Sc3FeCo2 in P4/mmm; DFT-r2SCAN; site-projected magnetic moment of Fe 2.79 μB; site-projected magnetic moment of Co 1.20 μB